{"compound": "Cs2PbCl2Br2", "space_group": "I4/mmm", "system": "(100) surface, 8.4 Å film", "method": "HSE06", "mean distance to the nearest neighbour [Å]": 3.086, "distance between the film's outermost nuclei [Å]": 5.748, "shortest distance between two atoms [Å]": 2.758}